Computed values

rVV10 run on CdI2-type VCl2 finished: spin moment of V = 2.31 μB
rVV10 run on monoclinic KEuSiS4 in P21 finished: formation energy = -1.36 eV/atom